Crystal, Space group, Case, Functional, Remark, Result, experiment
Ca4TbO(BO3)3 (terbium calcium oxyborate), Cm, -, r²SCAN, signs depend on the cell's orientation, piezoelectric stress coefficient (e31) 0.39 C/m²; piezoelectric stress coefficient (e32) 0.53 C/m²; piezoelectric stress coefficient (e33) -0.16 C/m²; piezoelectric stress coefficient (e35) -0.09 C/m², -
melilite-type Ba2ZnGe2O7, -, -, r²SCAN, -, mean on site force constant (Ba) 100 N/m; mean on site force constant (Zn) 177 N/m; mean on site force constant (Ge) 581 N/m; mean on site force constant (O) 226 N/m, -
ordered Sr1.5Ca0.5NiWO6, P1, -, r²SCAN+U and HSE06, -, largest shear thickness coupling k2 0.3 %; largest clamped film e31f 0.32 C/m²; largest harvesting figure 0.65 GPa, -
MoO2 (molybdenum dioxide), Fm-3m, -, r²SCAN+U, -, rms displacement along one axis at 298 K (Mo) 0.045 Å; rms displacement along one axis at 298 K (O) 0.057 Å, -
tephroite (manganese(II) orthosilicate), -, -, HSE06, -, electronic permittivity 3.25; refractive index 1.80; birefringence 0.041; reflectance below the gap 0.082; electronic polarisability 8.32 Å³ per formula unit, "refractive index = 1.786 (tephroite, at 589 nm), size of the birefringence = 0.047 (tephroite, at 589 nm)"
ST12 germanium, -, -, r²SCAN, -, "rms displacement at 298 K (Ge, c) 0.089 Å; rms displacement at 298 K (Ge, perpendicular to c) 0.086 Å", -
bowieite (rhodium sesquisulfide), -, -, r²SCAN+SOC, "The undoped crystal's own electrons and holes change the coefficient by 10 μV/K or more up to 10¹⁹ per cm³ at 600 K and up to 10²⁰ at 900 K, and the second set's often at heavier doping and lower temperature too. Those values hang on the gap, and on giving electrons and holes the same relaxation time. r2SCAN usually makes a gap too narrow. HSE06 gives these bands a gap of 1.15 eV", undoped carriers of each sign (300 K) 6.2e+15 per cm³; undoped carriers of each sign (600 K) 1.7e+18 per cm³; undoped carriers of each sign (900 K) 1.8e+19 per cm³, -
ordered CdTe0.75Se0.25, P-43m, -, HSE06+SOC, -, undoped Seebeck coefficient with scattering by density of states (600 K) -976 μV/K; undoped Seebeck coefficient with scattering by density of states (900 K) -650 μV/K, -
CuPtO2, Pmna, temperature: 600 K, r²SCAN, -, frequency below which heat is carried (50%) 59 cm-1; frequency below which heat is carried (90%) 150 cm-1, -
Sr3CoInO6, R-3c, -, r²SCAN+U, -, highest polar longitudinal frequency 596 cm-1, -
Cd3PCl3, P-3m1, -, r²SCAN+rVV10, -, nearest neighbours (Cd–P) 2.44 Å; nearest neighbours (Cd–Cl) 2.61 Å, -
2H-tungsten telluride, P6_3/mmc, "W 4f photoelectron line, reference: tungsten, in space group 229", r²SCAN, -, binding energy from the valence band top 31.37 eV; binding energy shift -0.03 eV; initial state part of the shift 0.05 eV; screening part of the shift -0.08 eV, -